Computed values

crystal & case & method & remark & result \\
\hline
[Al(H₂O)₆]³⁺(aq) ⇌ [Al(OH)(H₂O)₅]²⁺(aq) + H⁺(aq) & - & ωB97M-V/SMD//B3LYP-D4 with no outer waters and a literature proton hydration energy & this method missed its lab check; the method's mean absolute error on like measurements is 4.1 log units & pKa (25 °C) -2.9; ΔrG⦵(25 °C) -16.5 kJ mol⁻¹ \\
gas-phase ion-pair formation e⁻ + Nb(NMe2)5 → Nb(NMe2)4⁺ + NMe2⁻ + e⁻ & - & B2GP-PLYP-D3(BJ)//ωB97X-D3(BJ) & not checked against measurements & 0 K thermochemical threshold energy 6.53 eV \\
HfO₂ (polar orthorhombic, Pca2_1) co-doped with Al on 6.25% and Y on 6.25% of cation sites, with charge-compensating vacancies on 3.12% of the O sublattice & fully relaxed, single Hf₂₈Al₂Y₂O₆₂ SQS & HSE06 & not checked against measurements; the polar phase is strongly distorted & a 5.220 angstrom; lattice constant b 5.062 angstrom; c lattice parameter 5.067 angstrom \\
gaseous XeF3⁻ & singlet, anion of: xenon trifluoride & ωB97X-D3(BJ) & - & Hirshfeld charge of the xenon atom 0.44 e; least positive Hirshfeld charge at a single F center -0.70 e; most positive F net atomic charge by Hirshfeld partitioning -0.33 e \\